DFT results

[PET-OMat-S (machine-learned potential)] In₆AlSb₇ (space group Imm2, no. 44), neutral Al antisite on the Sb site (Al_{Sb}) (site 4 of 4), 28-atom host supercell, chemical potentials taken from the elemental phases: formation energy = 1.8 eV
[HISS] RhPCl₂ (space group P3m1, no. 156), 2D slab, 1L: computed VBM–CBM gap = 3.8 eV
[PBEsol0] CdZn3Te4 (space group P-4m2): computed largest gap near EF = 2.466 eV, computed ε(lowest unoccupied) − ε(highest occupied) = 2.466 eV
[HISS] BaIn3Bi2 (space group C2/m), (110) surface, 15.9 Å film: density of electronic states g(E) within roughly 0.2 eV on either side of the Fermi level = 0.273 states/eV per atom
[r²SCAN] Mg₂HgZnSe₄ (100) surface (space group I4̄2m, no. 121), d_slab = 5.9 Å: computed VBM–CBM gap = 1.1 eV
[GGA-PBEsol] Cd₃O₂Cl₂ (001) surface (space group P2₁/c, no. 14), d_slab = 11.9 Å: VBM depth below vacuum = 6.4 eV
[r²SCAN] Mg6InBi5 (space group P-1), (010) surface, 13.1 Å film: surface energy = 0.4 J/m²
[LDA] AgHg2GaS4 (space group I-42m), Pb substituting for Ag, 1 in 4 (remark: doubtful: it includes the strain energy of another functional's geometry): substitution energy E_sub = 0.7 eV